Calculated properties

According to GGA-PBEsol, HfO4Zr (P-4m2) (+3% biaxial strain in the (001) plane) has an out-of-plane strain normal to (001) of -1.042 %.
At the GGA-PBE level, NaS2Sm (P4/mmm) (-0.8% biaxial strain in the (001) plane) shows an out-of-plane strain normal to (001) of 0.193 %.
At the GGA-PBEsol level, Pt2Si (I4/mmm) (+1% biaxial strain in the (001) plane) shows an out-of-plane strain normal to (001) of -1.331 %.
According to GGA-PBE, Pb2SSe (P4/mmm) (-2.4% biaxial strain in the (001) plane) has an out-of-plane strain normal to (001) of 0.617 %.
At the GGA-PBEsol level, macedonite (O3PbTi) (+0.8% biaxial strain in the (001) plane) shows an out-of-plane strain normal to (001) of -1.980 %.
At the r²SCAN level, PbTe3Tl4 (I4/mcm) (+1.5% biaxial strain in the (001) plane) shows an out-of-plane strain normal to (001) of -1.213 %.
At the GGA-PBEsol level, MnFe (P4/nmm) (-1.5% biaxial strain in the (001) plane) shows an out-of-plane strain normal to (001) of 2.130 %.
According to GGA-PBE, HfZr2CN2 (I4mm) (+2.4% biaxial strain in the (001) plane) has an out-of-plane strain normal to (001) of -1.061 %.